Simulation summary

Within r2SCAN+rVV10, PtSiSb₂ (space group No. 31) is found to have a computed band gap of 0.00 eV.
ordered Rb₀.₅Li₀.₅NO₃ (space group No. 148) was studied in GW (G0W0@r2SCAN), where its computed band gap equals 7.05 eV.
Within r2SCAN+U, La₂TiO₅ (space group No. 14) is found to have a computed band gap of 3.22 eV.
CuRuS₃ (space group No. 167) was studied in r2SCAN+rVV10, where its computed band gap equals 0.63 eV.